Computed values

* clean Si(001)-(2×1) surface, gain peak (mostly the Ge-H stretch of GeH bonded to three Si) in the infrared difference spectrum (after less before, reacting groups only, field normal to the surface, 20 cm-1 line width) of the step PH3(g) → PH2* + H* (at the two atoms of one dimer (bare Si and bare Ge)), 2.4 nm² surface cell: r2SCAN+rVV10 (remark: not checked against measurements; this method's intensities are noisy on Si and Ge, and weak ones by twofold or more; the product may have lower forms) IR intensity increase ΔI per cell, as one line of the same peak height 19 km/mol
* SiO<sub>2</sub>(101) (α-cristobalite, 4.9 NH<sub>2</sub>/nm²), gain peak (mostly the antisymmetric C-H stretch of CH3 bonded to C) in the infrared difference spectrum (after less before, reacting groups only, field normal to the surface, 20 cm-1 line width) of the step N-H* + Hf(NEtMe)4 → N-Hf(NEtMe)3* + HNEtMe, 1.6 nm² surface cell: r2SCAN+rVV10 (remark: not checked against measurements; one of several forms of this termination; the product may have lower forms) IR intensity increase ΔI per cell, as one line of the same peak height 27 km/mol